crystal; case; functional; remark; core-electron binding energy shift ΔCEBE of Ga 2p from the Ga mean in the defect-free film [eV]
amorphous InGaZnO4 with a low mass density of 5.24 g cm⁻³; "Ga atom (neighbours O at 1.86, 1.88 and 1.88 Å; H at 1.57 Å; nearest metal Zn at 2.94 Å; 1.57 Å from the defect) at an O vacancy holding one H (charge -1; as H on metal; the missing O was bonded to 2 Ga and 2 Zn; nearest metals Ga at 1.8 Å, Zn at 2.5 Å, Ga at 2.9 Å, In at 3.3 Å and Zn at 3.5 Å)"; r2SCAN ΔSCF; "not checked against measurements; a learned potential made the glass; it may ionize in a larger cell; metals trap two of the electrons, and in HSE06 such forms are almost never as stable as charge +1; includes a lasting rearrangement of the glass; without the cell's charged background, about 0.2 eV higher per unit of positive charge"; -0.17